Compound  Space group  System  Theory  Result
TiPt2  Immm  -  r²SCAN  net magnetic moment 0.00 μB per atom
Li₄ScF₇  P1̄  -  r²SCAN  density 2.46 g/cm³; energy above competing phases 96 meV/atom; cohesive energy 4.82 eV/atom
Fe₄Zn  Fmmm  -  r²SCAN  density 7.95 g/cm³; energy above competing phases 8 meV/atom; cohesive energy 4.02 eV/atom; states at Fermi level 0.52 per eV per atom
half-Heusler LiMgSb  F-43m  -  the RPA on formation and cohesion (on r²SCAN's orbitals)  formation energy by the RPA -0.501 eV per atom; cohesive energy by the RPA 2.35 eV per atom
Zr₃S  Cmcm  (010) facet  r²SCAN  work function 3.58 eV
KSnSb  P6₃mc  -  r²SCAN  formation energy -0.44 eV per atom
AgAl₃As₂Te₂  P4̄m2  -  r²SCAN  density 4.64 g/cm³; energy above competing phases 34 meV/atom; cohesive energy 3.49 eV/atom
LaAl5  P6/mmm  -  r²SCAN  bulk modulus 77 GPa
Hf₂N  P4₂/mnm  -  r²SCAN  volume 15.4 Å³ per atom
Li₂Cd₃O₄  R3̄m  -  HSE06  calculated band gap 1.94 eV
Hf₂Mo₂C₃  C2/m  -  r²SCAN  volume 12.7 Å³ per atom
MgZr(PO₄)₂·4H₂O  P1̄  -  HSE06  calculated least direct gap 6.48 eV